When Mn on Hf's site in monoclinic HfO2 in P21/c (net spin 4 μB at charge +1 and 3 μB at charge 0) is calculated with DFT-r2SCAN (remark: the spin is unsure; one charge would lose its carrier to a band; such energies were too low in their lab check), the vertical emission energy if radiative (electron capture at charge +1) is 3.73 eV.
We ran DFT-r2SCAN on interstitial N in beta-Si3N4 in P63/m (net spin 1 μB at charge 0 and 0 μB at charge -1, in a metastable form at charge -1) (remark: such energies were too low in their lab check) and found that its vertical emission energy if radiative (electron capture at charge 0) is 1.82 eV, its vertical photoionization energy (electron release from charge -1) is 3.72 eV, its vertical emission energy if radiative (hole capture at charge -1) is 1.27 eV and its vertical photoionization energy (hole release from charge 0) is 3.16 eV.
We ran DFT-HSE06 on a Zn_Si center in Si (total magnetic moment 1 μB for q = -1 and 0 μB for q = -2) (remark: this level is far from its measurements; such energies were too low in their lab check) and found that its vertical emission energy if radiative (electron capture at charge -1) is 0.33 eV, its vertical photoionization energy (electron release from charge -2) is 0.62 eV, its vertical emission energy if radiative (hole capture at charge -2) is 0.52 eV and its vertical photoionization energy (hole release from charge -1) is 0.81 eV.
When the Hᵢ–C_Si pair in 4H-SiC in No. 186 (k configuration on the Si sublattice, M(q = 0) = 1 μ_B, M(q = -1) = 0 μ_B) is calculated with DD-r2SCAN (remark: such values missed their lab check), the vertical emission energy if radiative (electron capture at charge 0) is 0.19 eV, the vertical photoionization energy (electron release from charge -1) is 1.54 eV, the vertical emission energy if radiative (hole capture at charge -1) is 1.96 eV and the vertical photoionization energy (hole release from charge 0) is 3.31 eV.